DFT results

ωB97M-V//r²SCAN+rVV10 run on HfCp2Cl2 adsorbed on α-cristobalite SiO2(101) with 2.4 OSiMe3 and 2.4 OH per nm², coverage 0.61 per nm², intact (remark: not checked against measurements; distant slab atoms move, so it may depend on the cell's size; one of several forms of this termination) finished: Ead (negative values indicate attraction to the surface) = -0.75 eV